Calculations on tetragonal NbPd (P4/nmm) with PBEsol+SOC yield a density of states within about 0.2 eV of the Fermi level of 0.778 states/eV per atom and a mean Fermi velocity of 3.658 10⁵ m/s. With HSE06, we obtain for orthorhombic ScMo2B4 (Immm) a density of states within about 0.2 eV of the Fermi level of 0.185 states/eV per atom. Calculations on monoclinic AuGa2AlSb4 (C2/m) with SCAN+rVV10 yield a density of states within about 0.2 eV of the Fermi level of 0.455 states/eV per atom. With HSE06, we obtain for hexagonal La2PdCuGe2 (P-6m2) a density of states within about 0.2 eV of the Fermi level of 0.351 states/eV per atom, a shear modulus (Hill average) of 39.40 GPa, a Young's modulus (Hill average) of 102.3 GPa, an elastic constant C11 of 153.5 GPa, an elastic constant C12 of 78.55 GPa and an elastic constant C13 of 49.53 GPa. With LDA, we obtain for CdLaAg2 (R-3m) a density of states within about 0.2 eV of the Fermi level of 0.756 states/eV per atom and a mean Fermi velocity of 4.687 10⁵ m/s. With HSE06, we obtain for orthorhombic AuAgIn3Sn (Pmm2) a density of states within about 0.2 eV of the Fermi level of 0.281 states/eV per atom. With HSE06, we obtain for In5N2P2As (R3m) (+2.4% biaxial strain in the (0001) plane, other dimensions held) a density of states within about 0.2 eV of the Fermi level of 0.057 states/eV per atom, an energy relative to the unstrained cell of 13.26 meV/atom and a mean in-plane stress, positive in tension of 3.856 GPa. Calculations on orthorhombic V5Fe (Cmmm) with PBEsol yield a density of states within about 0.2 eV of the Fermi level of 0.987 states/eV per atom, a shear modulus (Hill average) of 56.66 GPa, a Young's modulus (Hill average) of 156.5 GPa, a Poisson's ratio (Hill average) of 0.381, a longitudinal speed of sound in a polycrystal of 6.485 km/s and a transverse speed of sound in a polycrystal of 2.846 km/s. With r²SCAN+SOC, we obtain for TaWRu4Rh2 (C2/m) a density of states within about 0.2 eV of the Fermi level of 0.843 states/eV per atom. Calculations on VTa3CN3 (P3m1) with vdW-DF2 yield a density of states within about 0.2 eV of the Fermi level of 0.469 states/eV per atom. Calculations on Ru2Ga3 (I4/mmm) (on the lattice of Ru2Al3) with HSE06 yield a density of states within about 0.2 eV of the Fermi level of 0.254 states/eV per atom. Calculations on tetragonal Ca2AgAu4Sb3 (P-4m2) with HSE06 yield a density of states within about 0.2 eV of the Fermi level of 0.239 states/eV per atom. With r²SCAN+SOC, we obtain for orthorhombic TaGe (Cmcm) a density of states within about 0.2 eV of the Fermi level of 0.576 states/eV per atom. Calculations on orthorhombic TaVPt6 (Cmmm) with vdW-DF yield a density of states within about 0.2 eV of the Fermi level of 0.615 states/eV per atom, a spin polarisation near the Fermi level of 25.76 % and a largest spin moment on one atom of 1.135 μB. Calculations on tetragonal MgAu2Al (P4/mmm) with HISS+SOC yield a density of states within about 0.2 eV of the Fermi level of 0.219 states/eV per atom and a mean Fermi velocity of 12.65 10⁵ m/s. With optPBE-vdW, we obtain for orthorhombic Zr2V2CN3 (Cmmm) a density of states within about 0.2 eV of the Fermi level of 0.565 states/eV per atom. Calculations on TiCuZnCd (Pmmm) (on the lattice of TiCuZnAl) with optB88-vdW yield a density of states within about 0.2 eV of the Fermi level of 1.097 states/eV per atom and a mean Fermi velocity of 2.947 10⁵ m/s. Calculations on hexagonal CoGeN2 (P6_3/mmc) with vdW-DF2 yield a density of states within about 0.2 eV of the Fermi level of 0.793 states/eV per atom, a shear modulus (Hill average) of 74.47 GPa, a Young's modulus (Hill average) of 190.4 GPa, an elastic constant C11 of 209.8 GPa, an elastic constant C12 of 98.26 GPa and an elastic constant C13 of 85.35 GPa. Calculations on tetragonal ScCoFeGe2 (I-4m2) (-0.75% (001) biaxial strain) with rMS-RPBEl yield a density of states within about 0.2 eV of the Fermi level of 0.522 states/eV per atom, an energy relative to the unstrained cell of 1.403 meV/atom and a mean in-plane stress, positive in tension of -1.625 GPa. With mBEEF, we obtain for tetragonal Y3PdAg2 (P4/mmm) (using the Y3PdZn2 cell parameters) a density of states within about 0.2 eV of the Fermi level of 0.669 states/eV per atom. Calculations on hexagonal Y3CuZn3Si2 (P-62m) with SCAN+rVV10 yield a density of states within about 0.2 eV of the Fermi level of 0.252 states/eV per atom. Calculations on cubic TaMn4Ru (F-43m) (-1% (111) biaxial strain) with PBEsol yield a density of states within about 0.2 eV of the Fermi level of 0.937 states/eV per atom, an energy relative to the unstrained cell of 4.057 meV/atom and a mean in-plane stress, positive in tension of -5.518 GPa. Calculations on cubic TiCu2Al (Fm-3m) (+2% (110) biaxial strain) with HISS yield a density of states within about 0.2 eV of the Fermi level of 0.332 states/eV per atom, a mean Fermi velocity of 6.499 10⁵ m/s, an energy relative to the unstrained cell of 9.183 meV/atom and a mean in-plane stress, positive in tension of 5.168 GPa. Calculations on cubic Rh2CuV (Fm-3m) with PBEsol (remark: doubtful: the average over energy may be far from the value at the Fermi level itself, and can even change the other way) yield a density of states within about 0.2 eV of the Fermi level of 0.448 states/eV per atom. With r²SCAN, we obtain for CsCl-type PdLi a density of states within about 0.2 eV of the Fermi level of 0.299 states/eV per atom, a mean Fermi velocity of 8.300 10⁵ m/s, a Drude plasma energy (mean over directions) of 7.166 eV and a resistivity times mean free path, ρλ (mean over directions) of 10.50 10⁻¹⁶ Ω m². With vdW-DF-cx, we obtain for trigonal TiV2MoN4 (P3m1) a density of states within about 0.2 eV of the Fermi level of 0.502 states/eV per atom. With r²SCAN, we obtain for hexagonal CaZnSn (P6_3mc) a density of states within about 0.2 eV of the Fermi level of 0.086 states/eV per atom. Calculations on tetragonal SrPb2Bi (P4/mmm) (-1.6% (110) biaxial strain) with sX-LDA yield a density of states within about 0.2 eV of the Fermi level of 0.526 states/eV per atom and a mean Fermi velocity of 6.241 10⁵ m/s. With r²SCAN+rVV10, we obtain for ZrNiGe2 (P4/nmm) a density of states within about 0.2 eV of the Fermi level of 0.606 states/eV per atom. With LDA, we obtain for Ti3Ni (Pm-3n) a density of states within about 0.2 eV of the Fermi level of 1.293 states/eV per atom. Calculations on HfZrCS (R3m) with HSEsol+SOC yield a density of states within about 0.2 eV of the Fermi level of 0.066 states/eV per atom. Calculations on orthorhombic CuSb2 (Pnnm) with PBEsol yield a density of states within about 0.2 eV of the Fermi level of 0.461 states/eV per atom.